CaCu5-type YCo5(0001) grown on cubic GeTe(111) by r2SCAN+rVV10 (remark: this method failed a lab check: work of separation) => work of separation 2.71 J/m2
Fm-3m BaO(100) on I-42d ZnGeAs2(110), fit 2 by r2SCAN+rVV10 => work of separation 0.349 J/m2, shortest distance across the interface 3.37 Å, dipole-induced potential shift at the interface -1.20 eV
fcc Al(110) grown on bcc Mo(110), coincidence cell 2 by r2SCAN+rVV10 => work of separation 4.13 J/m2, shortest distance across the interface 2.58 Å, ΔΦ (film relative to the substrate) -0.706 eV
orthorhombic ScAlN2(100) [wurtzite (11-20)] grown on monoclinic Ba2Bi2O5(100) by r2SCAN+rVV10 => work of separation 1.05 J/m2, shortest distance across the interface 1.79 Å, dipole-induced potential shift at the interface 0.861 eV
I4/mmm TiAl3(101) on P-6c2 BaTiSi3O9(11-20) by r2SCAN+rVV10 (remark: this method failed a lab check: work of separation) => work of separation 1.45 J/m2
2L-Ti2PTe2 by r2SCAN+rVV10 (remark: this method failed a lab check: work of separation) => work of separation 0.361 J/m2
cubic CdTe(110) grown on hexagonal BN(0001) by r2SCAN+rVV10 => work of separation 0.204 J/m2, shortest distance across the interface 3.52 Å, dipole-induced potential shift at the interface 0.186 eV
Pnma MoO3(100) on Fm-3m NaI(110) by r2SCAN+rVV10 => work of separation 0.237 J/m2, shortest distance across the interface 2.37 Å, dipole-induced potential shift at the interface 0.522 eV
Pm-3m SrTiO3(110) on R-3m TlSbTe2(01-12) by r2SCAN+rVV10 => work of separation 0.454 J/m2, shortest distance across the interface 2.10 Å, dipole-induced potential shift at the interface -0.479 eV
cubic AgBr(100) grown on cubic CaSe(100) by r2SCAN+rVV10 => work of separation 1.01 J/m2, shortest distance across the interface 2.67 Å, dipole-induced potential shift at the interface 0.991 eV
tetragonal MoO2(100) grown on orthorhombic Y3TaO7(110) by r2SCAN+rVV10 (remark: this method failed a lab check: work of separation) => work of separation 1.86 J/m2
Pn-3m Cu2O(110) on Pm-3m CsBr(110) by r2SCAN+rVV10 => work of separation 1.12 J/m2, shortest distance across the interface 2.29 Å, dipole-induced potential shift at the interface 1.31 eV